Compound  System  Theory  Hirshfeld atomic charge of the silicon at the reaction centre in the product [e]
the gas-phase reaction C6H5NH2 + cyclo[OSiH2OSiH2OSiH2] → C6H5NHSiH2OSiH2OSiH2OH  second reactant: a molecular model of a siloxane ring of three Si; surface modeled: silica  ωB97X-D3(BJ)  0.46
gas-phase reaction CH3C(O)OH + cyclo[CH2SiH2CH2SiH2] → CH3SiH2CH2SiH2OC(CH3)O  second reactant: a molecular model of a carbosilane ring of two Si; surface modeled: a low-k organosilicate  ωB97X-D3(BJ)  0.40
gas-phase reaction HF + cyclo[OSiH2OSiH2OSiH2OSiH2] → HOSiH2OSiH2OSiH2OSiH2F  second reactant: a molecular model of a siloxane ring of four Si; surface modeled: silica  ωB97X-D3(BJ)  0.51
gas-phase reaction CH3CH2OH + cyclo[OSiH2OSiH2OSiH2] → CH3CH2OSiH2OSiH2OSiH2OH  second reactant: a molecular model of a siloxane ring of three Si; surface modeled: silica  ωB97X-D3(BJ)  0.48
the gas-phase reaction C6H5NH2 + cyclo[NHSiH2NHSiH2] → C6H5NHSiH2NHSiH2NH2  second reactant: a molecular model of a silazane ring of two Si; surface modeled: silicon nitride  ωB97X-D3(BJ)  0.41